First-principles data

## orthorhombic PbTe2(0 0 1) [Pnnm], 9.5 Å thin film
DFT (PBEsol) results
ionization energy: 4.4 eV

## Heusler Rh2CuSn [Fm-3m], (110) surface, 6.5 Å film
DFT (r2SCAN) results
surface energy: 1.7 J m-2

## monoclinic Ag5Cu4 [C2/m], substitutional Ni on the Ag site (site 2 of 3), 1 of 20 replaced
DFT (PBEsol) results
mean density of states in a window of roughly ±0.4 eV centred on EF: 0.326 states/eV per atom

## monoclinic Ag4CuIn [Cm], neutral vacancy on the In sublattice (12-fold site), 36-atom simulation cell, with respect to the elemental phases
SevenNet-l3i5 (machine-learned potential) results
energy of formation: 0.4 eV

## cubic Ba2IrNiO6 [Fm-3m], substitutional Co on the Ni site, 1 of 4 replaced
DFT (PBEsol) results
remark: doubtful: two programs disagree under PBEsol
energy of substitution: -0.6 eV

## monoclinic Cs2NbBr2I4(1 1 0) [C2/m], 13.6 Å thin film
DFT (r2SCAN) results
average nearest-neighbor distance ⟨dNN⟩: 2.937 Å
height difference between the highest and lowest nuclei in the film: 11.71 Å
shortest interatomic contact: 2.533 Å

## rhombohedral FeRh4Si2(10-11) [R-3m], 3.5 Å thin film
DFT (r2SCAN) results
E_vac − EF: 4.4 eV

## Ba2RhAgN [P4/mmm], O substituting for N, 1 in 6
DFT (r2SCAN) results
energy of substitution: -2.5 eV

## hexagonal CaPtO3 [P6322]
DFT (PBEsol) results
remark: doubtful
orientationally averaged effective hole mass (harmonic average): 2.276 mₑ

## tetragonal MnPd14Ga [P4/mmm], neutral vacancy on the Pd sublattice (site 4 of 5), 32 atoms/cell
DFT (PBEsol) results
remark: doubtful
total spin magnetic moment of the cell: 9.578 μB

## Nb3Si2 [P4/mbm], Ag substituting for Si, 1 in 12
DFT (r2SCAN) results
mean density of states in a window of roughly ±0.4 eV centred on EF: 0.489 states/eV per atom

## trigonal Zn3SSe2 [P3m1], neutral H at an interstitial site, 36 atoms/cell
r2SCAN+D4 results
total spin magnetic moment of the cell: 1 μB
highest spin magnetic moment among all atomic sites: 0.153 μB